Computed values

* first intermediate in the aqueous cleavage of the Ge-H bond of Ge(GeH3)2F-H (a cluster model of germanium) by OH⁻, 3 further explicit waters, etchant at 1 mol/L, associative path; at this point: adduct: ωB97M-V/SMD//B3LYP-D4 Wiberg index of the scissile Ge–H bond to the leaving group 0.94, IAO atomic charge at the Ge centre 0.58 e, leaving-hydrogen IAO charge -0.10 e, Ge–O Wiberg index for the newly created bond 0.56
* first transition state in the aqueous cleavage of the Ge-H bond of Ge(OH)3-H by water, 3 further explicit waters, in pure water, associative path; at this point: Ge-O forms and 2 H transfers: ωB97M-V/SMD//B3LYP-D4 Wiberg index of the scissile Ge–H bond to the leaving group 0.86, IAO atomic charge at the Ge centre 1.45 e, leaving-hydrogen IAO charge -0.14 e, Wiberg bond order (WBO) of the forming germanium–oxygen bond 0.48
* second transition state in the aqueous oxidation of the Ge-H bond of Ge(SiH3)2F-H (a cluster model of SiGe) by H2O2, 3 further explicit waters, etchant at 1 mol/L, multistep oxidation; at this point: Ge-O forms, H-O forms, Ge-H breaks and O-O breaks: ωB97M-V/SMD//B3LYP-D4 (remark: probably too high, as this functional overestimates saddles with a long O-O bond) Wiberg index of the scissile Ge–H bond to the leaving group 0.66, IAO atomic charge at the Ge centre 0.64 e, leaving-hydrogen IAO charge -0.03 e
* the second transition state in the aqueous oxidation of the Ge-H bond of GeH(GeH3)(OH)-H (a cluster model of germanium) by HO2⁻, 3 further explicit waters, etchant at 1 mol/L, multistep oxidation; at this point: H-O forms, Ge-H breaks and O-O breaks: ωB97M-V/SMD//B3LYP-D4 (remark: probably too high, as this functional overestimates saddles with a long O-O bond) Wiberg index of the scissile Ge–H bond to the leaving group 0.59, IAO atomic charge at the Ge centre 0.81 e, leaving-hydrogen IAO charge -0.03 e
* transition state in the aqueous oxidation of the Ge-H bond of GeH2(GeH3)-H (a cluster model of germanium) by HO2⁻, 3 further explicit waters, etchant at 1 mol/L, one-step oxidation; at this point: Ge-O forms, H-O forms, Ge-H breaks and O-O breaks: ωB97M-V/SMD//B3LYP-D4 (remark: probably too high, as this functional overestimates saddles with a long O-O bond) Wiberg index of the scissile Ge–H bond to the leaving group 0.60, IAO atomic charge at the Ge centre 0.28 e, leaving-hydrogen IAO charge 0.08 e, Wiberg bond order (WBO) of the forming germanium–oxygen bond 0.19
* second transition state in the aqueous oxidation of the Ge-H bond of Ge(SiH3)F2-H (a cluster model of SiGe) by peracetic acid, 3 further explicit waters, etchant at 1 mol/L, multistep oxidation; at this point: H-O forms, Ge-H breaks, O-O breaks and H transfer: ωB97M-V/SMD//B3LYP-D4 (remark: probably too high, as this functional overestimates saddles with a long O-O bond) Wiberg index of the scissile Ge–H bond to the leaving group 0.58, IAO atomic charge at the Ge centre 1.19 e, leaving-hydrogen IAO charge -0.01 e
* transition state in the aqueous cleavage of the Ge-H bond of Ge(GeH3)3-H (a cluster model of germanium) by HF2⁻, 3 further explicit waters, etchant at 1 mol/L, direct path with no adduct; at this point: Ge-F forms, Ge-H breaks and H transfer: ωB97M-V/SMD//B3LYP-D4 Wiberg index of the scissile Ge–H bond to the leaving group 0.33, IAO atomic charge at the Ge centre 0.33 e, leaving-hydrogen IAO charge -0.26 e, Wiberg bond order (WBO) of the forming germanium–fluorine bond 0.34
* the second transition state in the aqueous cleavage of the Ge-H bond of GeH(SiH3)F-H (a cluster model of SiGe) by HF, 3 further explicit waters, etchant at 1 mol/L, associative path; at this point: Ge-H breaks and 2 H transfers: ωB97M-V/SMD//B3LYP-D4 Wiberg index of the scissile Ge–H bond to the leaving group 0.41, IAO atomic charge at the Ge centre 0.96 e, leaving-hydrogen IAO charge -0.24 e
* first transition state in the aqueous cleavage of the Ge-H bond of Ge(SiH3)F2-H (a cluster model of SiGe) by HF, 3 further explicit waters, etchant at 1 mol/L, associative path; at this point: Ge-F forms and H transfer: ωB97M-V/SMD//B3LYP-D4 Wiberg index of the scissile Ge–H bond to the leaving group 0.92, IAO atomic charge at the Ge centre 1.11 e, leaving-hydrogen IAO charge -0.08 e, Wiberg bond order (WBO) of the forming germanium–fluorine bond 0.17
* transition state in the aqueous oxidation of the Ge-H bond of GeH(SiH3)2-H (a cluster model of SiGe) by H2O2, 3 further explicit waters, etchant at 1 mol/L, one-step oxidation; at this point: Ge-O forms, H-O forms, Ge-H breaks, O-O breaks and 4 H transfers: ωB97M-V/SMD//B3LYP-D4 (remark: probably too high, as this functional overestimates saddles with a long O-O bond) Wiberg index of the scissile Ge–H bond to the leaving group 0.59, IAO atomic charge at the Ge centre 0.11 e, leaving-hydrogen IAO charge 0.06 e, Wiberg bond order (WBO) of the forming germanium–oxygen bond 0.13